DFT results

When FePdP (P4/nmm) is calculated with r2SCAN+SOC, the density of states within about 0.2 eV of the Fermi level is 0.571 states/eV per atom, the largest spin moment on one atom is 1.048 μB and the largest orbital moment on one atom, in size is 0.015 μB.

When GaPd₆Zr (Cmmm) (Cmmm-ordered) is calculated with HISS, the density of states within about 0.4 eV of the Fermi level is 0.201 states/eV per atom.

When Mn₂BaF₆ (P3̄1m) is calculated with PET-OMat-S (machine-learned potential), the bulk modulus is 53 GPa.

When Hg₃MgSTe₃ (Pmm2) is calculated with DFT (PBEsol) (remark: doubtful: differences from other cells or methods may come from unequal k-meshes, smearings or other settings), the shear modulus (Hill average) is 14.09 GPa and the Young's modulus (Hill average) is 38.11 GPa.

We ran HSE12 on Ta₂As₂P (Cm) and found that its theoretical band gap is 0.00 eV.

We ran r2SCAN+rVV10 on LiPtBa₄ (C2/m) and found that its volume is 50.2 Å³ per atom.

When Bi₂Au₂NaRb₃ (Pm) is calculated with PET-MAD-S 1.6 (machine-learned potential), the volume is 36.3 Å³ per atom.

We ran MACE-MPA-0 (machine-learned potential) on AgSc2CSn (P4/mmm) and found that its volume is 18.0 Å³ per atom.